DFT results

YSc2In3Se6 [C2/m] was studied in r²SCAN50, where its energy of mixing from ScInSe2 and YInSe2 in the R-3m structure equals 5.700 meV/atom.